First-principles data

Task: estimate the r²SCAN+rVV10 result for CuAu-ordered GaSb0.5As0.5.
Answer: elongation of the equilibrium shape 1, flatness of the equilibrium shape 1, share of the equilibrium shape on its main form of face 59 %, mean surface energy of the equilibrium shape 0.732 J/m², formation energy of a 5 nm particle -0.139 eV per atom and sphericity of the equilibrium shape 0.93

Q: What does r²SCAN give for interstitial Zn (Zn_{i}) in triclinic Fe3Al2Si3 (P-1, no. 2)?
A: The binding energy of one added Zn atom is -2.71 eV, the voltage for one added Zn atom is -1.36 V, the volume that one added Zn atom takes up is 15.5 Å³ and the change of the cell's net moment with one Zn atom added is 0.00 μB.

Task: estimate the r²SCAN+D4 result for rhombohedral Sb8S3 (R-3m, no. 166).
Answer: volume 28.1 Å³/atom

Task: estimate the r²SCAN+rVV10 result for orthorhombic silver thiophosphate (Pmn21, no. 31).
Answer: shear modulus 14 GPa and Young's modulus 40 GPa

Task: estimate the r²SCAN result for Sc2FeSi2 (C2/m).
Answer: density 4.07 g/cm³, energy above competing phases -6 meV/atom and states at Fermi level 0.39 per eV per atom

Task: estimate the r²SCAN result for tetragonal BaSe2S (P-421m, no. 113).
Answer: shear modulus 19 GPa and Young's modulus 48 GPa

Task: estimate the the study of a defect (r²SCAN+rVV10, against HSE06's band edges) result for interstitial Cl in MgSnAsP (I212121).
Answer: defect's formation energy in mid-gap, under the growth that favours it 3.07 eV and interstitial's formation energy in mid-gap, from its element 0.34 eV

Q: What does DD-RSH-CAM with spin-orbit coupling give for hexagonal ordered Ga0.75Al0.25Se (P63mc, no. 186)?
A: The computed band gap is 2.14 eV.

Task: estimate the r²SCAN result for the (010) surface of TaSbO4 (Pnna) (remark: may be polar).
Answer: surface energy 1.38 J/m2

Q: What does r²SCAN+rVV10 give for monoclinic Sc5SbTe5 (C2/m, no. 12)?
A: The volume is 27.0 Å³/atom.

Q: What does r²SCAN give for the (10-12) face of hexagonal Lu4SnN3 (P63/mmc, no. 194)?
A: The work function is 3.05 eV.

Q: What does r²SCAN give for orthorhombic perovskite calcium ruthenium trioxide?
A: The density is 5.55 g/cm³, the energy above competing phases is -30 meV/atom, the cohesive energy is 5.45 eV/atom and the states at Fermi level is 0.37 per eV per atom.

Task: estimate the r²SCAN+U+rVV10 result for tetragonal SnVO4 (I41md, no. 109).
Answer: shear modulus 105 GPa and Young's modulus 273 GPa

Q: What does r²SCAN+rVV10 give for the (310) face of cubic ordered Hf0.5Zr0.5Tc (Fm-3m, no. 225)?
A: The work function is 3.84 eV.

Q: What does r²SCAN give for hexagonal pentaniobium trisilicide (P63/mcm, no. 193)?
A: The highest vibration at Γ, without the longitudinal shift is 437 cm⁻¹.

Task: estimate the r²SCAN+rVV10 result for chalcopyrite MgSiAs2 (I-42d).
Answer: volume 23.2 Å³/atom